DFT results

DFT-PBE run on rhombohedral LiSbO3 (space group R-3), -1.5% (11-20) biaxial strain finished: E_strained − E_unstrained = 2.385 meV atom⁻¹, mean in-plane stress (negative in compression) = -1.971 GPa
PET-OMat-S (machine-learned potential) run on orthorhombic Ni6GaBi (space group Pmm2), +3% (010) biaxial strain finished: E_strained − E_unstrained = 13.02 meV atom⁻¹, mean in-plane stress (negative in compression) = 5.852 GPa
LAK run on In3GaPAs3 (space group Pmm2), +1.5% uniaxial strain along [100], other dimensions held finished: E_strained − E_unstrained = 1.979 meV atom⁻¹, uniaxial stress (tension positive) = 1.631 GPa
PET-OMat-S+D3(BJ) (machine-learned potential) run on rhombohedral BaSrTi2O6 (space group R3m), +2% (0001) biaxial strain finished: E_strained − E_unstrained = 9.707 meV atom⁻¹, mean in-plane stress (negative in compression) = 5.858 GPa
PET-OMAD-S (machine-learned potential) run on orthorhombic NbWO4 (space group Cmmm), +1.5% strain applied along the [100] axis finished: E_strained − E_unstrained = 4.843 meV atom⁻¹, uniaxial stress (tension positive) = 9.087 GPa
PET-OMat-S (machine-learned potential) run on monoclinic SrNb2C2 (space group P2/m), -3% (001) biaxial strain, out-of-plane dimension fixed finished: E_strained − E_unstrained = 26.54 meV atom⁻¹, mean in-plane stress (negative in compression) = -8.614 GPa
SevenNet-l3i5 (machine-learned potential) run on orthorhombic CaTiO3 (space group Pnma), +2% biaxial strain in the (001) plane finished: E_strained − E_unstrained = 8.421 meV atom⁻¹, mean in-plane stress (negative in compression) = 5.779 GPa
rigid-ion Morse (force field) run on tetragonal MgZn2O3 (space group I-4m2), -0.5% (100) biaxial strain finished: E_strained − E_unstrained = 0.383 meV atom⁻¹, mean in-plane stress (negative in compression) = -1.033 GPa
PBE+D3(BJ) run on orthorhombic NbMo3Se8 (space group Pmm2), -1.5% (001) biaxial strain finished: E_strained − E_unstrained = 4.105 meV atom⁻¹, mean in-plane stress (negative in compression) = -2.115 GPa
GFN1-xTB (tight binding) run on rhombohedral CoNi4Si10 (space group R-3m), -1% strain applied along the [0001] axis finished: E_strained − E_unstrained = 0.329 meV atom⁻¹, uniaxial stress (tension positive) = -0.742 GPa
PET-MAD-S 1.6+D3(BJ) (machine-learned potential) run on tetragonal Li4AsH (space group I4_1/a), -2.25% strain applied along the [001] axis finished: E_strained − E_unstrained = 1.621 meV atom⁻¹, uniaxial stress (tension positive) = -1.551 GPa
DFT-r2SCAN run on WNb2Mo3Co7 (space group R3m), +1.5% biaxial strain in the (11-20) plane, other dimensions held (remark: doubtful) finished: E_strained − E_unstrained = 9.451 meV atom⁻¹, mean in-plane stress (negative in compression) = 7.280 GPa
DFT-PBEsol run on orthorhombic Ta2O5 (space group Cmmm), +0.8% (001) biaxial strain finished: E_strained − E_unstrained = 3.179 meV atom⁻¹, mean in-plane stress (negative in compression) = 4.533 GPa
DFT-PBE run on AuAlSe2, two-dimensional crystal, in-plane εxx = εyy = +0.75% finished: E_strained − E_unstrained = 0.640 meV atom⁻¹, average in-plane stress (tensile positive) = 0.339 N/m
MACE-MPA-0 (machine-learned potential) run on thortveitite-type Cd2As2O7, -1.2% strain applied along the [001] axis finished: E_strained − E_unstrained = 0.470 meV atom⁻¹, uniaxial stress (tension positive) = -0.858 GPa
DFT-PBEsol run on Cd2Sn4S3Se3 (space group P2/m), +2% biaxial strain in the (100) plane finished: E_strained − E_unstrained = 4.885 meV atom⁻¹, mean in-plane stress (negative in compression) = 1.689 GPa
SevenNet-0 (machine-learned potential) run on monoclinic PdNiGe2 (space group P2_1/c), +3% (001) biaxial strain, out-of-plane dimension fixed finished: E_strained − E_unstrained = 19.43 meV atom⁻¹, mean in-plane stress (negative in compression) = 6.330 GPa
DFT-PBE run on trigonal Pb6S5Se (space group P-3m1), -1.2% (0001) biaxial strain finished: E_strained − E_unstrained = 2.009 meV atom⁻¹, mean in-plane stress (negative in compression) = -0.966 GPa
SevenNet-l3i5 (machine-learned potential) run on hexagonal HfW2MoN4 (space group P-6m2), +0.5% strain applied along the [0001] axis finished: E_strained − E_unstrained = 0.455 meV atom⁻¹, uniaxial stress (tension positive) = 2.752 GPa
DFT-r2SCAN run on ZnTe, +3% strain along the [110] axis, no transverse cell relaxation finished: E_strained − E_unstrained = 6.768 meV atom⁻¹, uniaxial stress (tension positive) = 2.495 GPa
PBE+D3(BJ) run on kesterite Cu2ZnSnSe4 (space group I-4), +1.2% (001) biaxial strain finished: E_strained − E_unstrained = 1.371 meV atom⁻¹, mean in-plane stress (negative in compression) = 0.782 GPa
PET-OMAD-S (machine-learned potential) run on CdGeN2 (space group R3m), +2% biaxial strain in the (0001) plane, other dimensions held finished: E_strained − E_unstrained = 8.206 meV atom⁻¹, mean in-plane stress (negative in compression) = 4.714 GPa
GFN1-xTB (tight binding) run on monoclinic Pb6SSe2Te3 (space group C2), +0.8% (100) biaxial strain finished: E_strained − E_unstrained = 1.307 meV atom⁻¹, mean in-plane stress (negative in compression) = 0.603 GPa
DFT-PBEsol run on PbB2GeO6 (space group R-3), +3% biaxial strain in the (0001) plane finished: E_strained − E_unstrained = 16.18 meV atom⁻¹, mean in-plane stress (negative in compression) = 8.159 GPa